Computed values

Calculations on a (10$\bar{1}$1)-oriented surface of rhombohedral CuNi$_{2}$Ge$_{4}$ (R$\bar{3}$m) (film thickness 9.8 Å) with r²SCAN yield a workfunction of 4.76 eV.